First-principles data

HfNi6Ge6 (P6/mmm), +0.75% biaxial strain in the (0001) plane; GAM; cell volume per atom: 13.3 Å³/atom
Fe2Rh5Ni (I4/mmm); DFT-r2SCAN (remark: doubtful); ΔEf: -0.06 eV atom⁻¹
Ge3Bi2Se3Te3 (R3m); SCAN+rVV10 (remark: doubtful: it includes the strain energy of another functional's geometry); ΔEf: -0.11 eV atom⁻¹
V8CrRe (C2/m); DFT-PBEsol; bulk modulus: 225 GPa